Calculated properties

At the r²SCAN with semicore states level, an O atom (bonded to 1 In, 1 Ga and 2 Zn at 1.88 to 2.26 Å) in amorphous InGaZnO4 with a low mass density of 5.53 g cm⁻³ (quenched sample no. 4, free of defects) (remark: such values missed their lab check; a learned potential made the glass) shows a quadrupole coupling C_Q of ¹⁷O of 3.19 MHz. At the r²SCAN with semicore states level, an O atom (bonded to 3 In and 1 Ga at 1.93 to 2.29 Å) (the lower in coupling of 2 such) in amorphous In-Ga oxide (In:Ga = 2:1) (defect-free, quenched sample 2) (remark: such values missed their lab check; a learned potential made the glass) shows a quadrupole coupling C_Q of ¹⁷O of 1.35 MHz. According to HSE06 on r²SCAN geometries, an O atom (bonded to 4 Zn at 1.87 to 2.14 Å) in amorphous multicomponent oxide with In, Ga and Zn cations in a mole ratio of 1:1:4 (quenched sample no. 1, free of defects) (remark: such values missed their lab check; a learned potential made the glass; the sign means little, as η is near 1) has a quadrupole coupling C_Q of ¹⁷O of -3.34 MHz. According to LAK on r²SCAN geometries, an O atom (bonded to 2 In and 1 Zn; 3.00 Å from the defect) at an O vacancy holding one H (charge -1; as H on metal; the missing O was bonded to 1 In and 2 Zn; nearest metals Zn at 1.6 Å, Zn at 1.9 Å, In at 2.0 Å, Zn at 3.0 Å and Zn at 3.1 Å) in amorphous multicomponent oxide with In, Ga and Zn cations in a mole ratio of 1:1:2 (remark: such values missed their lab check; a learned potential made the glass; it may ionize in a larger cell; metals trap two of the electrons, and in HSE06 such forms are almost never as stable as charge +1) has a quadrupole coupling C_Q of ¹⁷O of 4.53 MHz. According to HSE06 on r²SCAN geometries, an O atom (bonded to 3 In; 3.04 Å from the defect) at interstitial H (charge -1; as H on metal; nearest metals In at 1.9 Å, In at 1.9 Å, In at 2.9 Å, Zn at 3.3 Å and Ga at 3.4 Å) in amorphous multicomponent oxide with In, Ga and Zn cations in a mole ratio of 2:1:1 (remark: such values missed their lab check; a learned potential made the glass; usually not the lowest form at this charge) has a quadrupole coupling C_Q of ¹⁷O of 4.31 MHz. At the r²SCAN level, an O atom (bonded to 2 In and 2 Ga at 1.86 to 2.45 Å) in amorphous In-Ga-Zn oxide (In:Ga:Zn = 3:2:1) (defect-free, quenched sample 1) (remark: such values missed their lab check; a learned potential made the glass) shows a quadrupole coupling C_Q of ¹⁷O of -2.79 MHz and a field-gradient asymmetry η of 0.55. At the HSE06 on r²SCAN geometries level, an O atom (bonded to 2 In and 1 Ga; 3.12 Å from the defect) at interstitial H (charge +1; as a hydroxyl; nearest metals Zn at 2.4 Å, Zn at 2.4 Å, In at 2.7 Å, In at 3.4 Å and Ga at 3.5 Å) in amorphous multicomponent oxide with In, Ga and Zn cations in a mole ratio of 2:2:1 (remark: such values missed their lab check; a learned potential made the glass) shows a quadrupole coupling C_Q of ¹⁷O of 4.24 MHz. At the r²SCAN level, an O atom (bonded to 1 In, 2 Ga and 1 Zn; 2.81 Å from the defect) at interstitial H (charge -1; as H on metal; nearest metals Zn at 1.6 Å, In at 1.9 Å, Ga at 2.8 Å, In at 2.9 Å and In at 2.9 Å) in amorphous multicomponent oxide with In, Ga and Zn cations in a mole ratio of 1:2:1 (remark: such values missed their lab check; a learned potential made the glass; usually not the lowest form at this charge; the sign means little, as η is near 1) shows a quadrupole coupling C_Q of ¹⁷O of -2.35 MHz and a field-gradient asymmetry η of 0.96. According to r²SCAN, an O atom (bonded to 3 In; 3.96 Å from the defect) at interstitial H (charge -1; as H on metal; nearest metals In at 2.0 Å, In at 2.0 Å, In at 2.6 Å, In at 2.8 Å and In at 3.4 Å) in amorphous In2O3 (remark: such values missed their lab check; a learned potential made the glass; usually not the lowest form at this charge) has a quadrupole coupling C_Q of ¹⁷O of 3.55 MHz and a field-gradient asymmetry η of 0.32. According to r²SCAN, an O atom (bonded to 2 In and 1 Ga; 2.46 Å from the defect) at interstitial H (charge +1; as a hydroxyl; nearest metals Zn at 2.4 Å, Zn at 2.5 Å, In at 2.6 Å, Ga at 2.6 Å and In at 2.7 Å) in amorphous multicomponent oxide with In, Ga and Zn cations in a mole ratio of 1:3:2 (remark: such values missed their lab check; a learned potential made the glass; the sign means little, as η is near 1) has a quadrupole coupling C_Q of ¹⁷O of 5.05 MHz and a field-gradient asymmetry η of 0.90. At the HSE06 on r²SCAN geometries level, an O atom (bonded to 4 Ga; 3.08 Å from the defect) at an O vacancy holding one H (charge +1; as H on metal; the missing O was bonded to 3 Ga; nearest metals Ga at 1.7 Å, Ga at 2.0 Å, Ga at 2.0 Å, Ga at 2.9 Å and Ga at 3.1 Å) in amorphous Ga2O3 (remark: such values missed their lab check; a learned potential made the glass; the sign means little, as η is near 1) shows a quadrupole coupling C_Q of ¹⁷O of 2.38 MHz. At the HSE06 on r²SCAN geometries level, an O atom (bonded to 1 Ga and 2 Zn; to 1 Ga and 3 Zn without the defect; 3.39 Å from the defect) at an O vacancy holding one H (charge -1; as H on metal; the missing O was bonded to 1 Ga and 3 Zn; nearest metals Zn at 1.5 Å, Zn at 1.6 Å, Zn at 1.8 Å, Zn at 2.0 Å and Zn at 3.3 Å) in amorphous Ga-Zn oxide (Ga:Zn = 1:2) (remark: such values missed their lab check; a learned potential made the glass; metals trap two of the electrons, and in HSE06 such forms are almost never as stable as charge +1) shows a quadrupole coupling C_Q of ¹⁷O of 5.06 MHz. At the HSE06 on r²SCAN geometries level, an O atom (bonded to 2 Ga and 1 Zn; 2.36 Å from the defect) at an O vacancy (charge +2; the missing O was bonded to 3 Ga and 1 Zn; nearest metals Ga at 1.9 Å, Zn at 2.4 Å, Ga at 2.4 Å, Ga at 2.5 Å and Ga at 3.2 Å) in amorphous GaZnO_x (Ga/Zn = 5/1) (remark: such values missed their lab check; a learned potential made the glass) shows a quadrupole coupling C_Q of ¹⁷O of 5.26 MHz. According to r²SCAN, an O atom (bonded to 2 In and 2 Zn at 1.97 to 2.18 Å) in amorphous In-Ga-Zn oxide (In:Ga:Zn = 4:2:3) (defect-free, quenched sample 6) (remark: such values missed their lab check; a learned potential made the glass) has a quadrupole coupling C_Q of ¹⁷O of 2.31 MHz and a field-gradient asymmetry η of 0.71. At the r²SCAN level, an O atom (bonded to 4 In; to 3 In without the defect; 3.89 Å from the defect) at an O vacancy holding two H (charge 0; as two H on metals; the missing O was bonded to 3 In and 1 Zn; nearest metals In at 2.1 Å, In at 2.2 Å, Zn at 2.3 Å, In at 3.1 Å and In at 3.2 Å) in amorphous multicomponent oxide with In, Ga and Zn cations in a mole ratio of 10:1:1 (remark: such values missed their lab check; a learned potential made the glass) shows a quadrupole coupling C_Q of ¹⁷O of 3.68 MHz and a field-gradient asymmetry η of 0.59. According to r²SCAN, an O atom (neighbours Ga at 1.83 Å (which has 4 O), Ga at 1.89 Å (5 O), Zn at 2.16 Å (4 O); 2.3 Å from the defect) at an O vacancy holding two H (charge 0; as two H on metals; the missing O was bonded to 3 Ga; nearest metals Ga at 1.8 Å, Ga at 2.0 Å, Ga at 2.4 Å, Ga at 2.8 Å and Zn at 3.2 Å) in amorphous multicomponent oxide with In, Ga and Zn cations in a mole ratio of 1:4:1 (remark: such values missed their lab check; a learned potential made the glass) has a quadrupole coupling C_Q of ¹⁷O of 4.84 MHz and a field-gradient asymmetry η of 0.22.